* Fe₂MnNi₉ [P3̄m1]: DFT (PBEsol) net spin moment 1.2 μ_B/atom
* SSe₃SnZr, 2D slab: r2SCAN+SOC (remark: doubtful) ionization potential 6.2 eV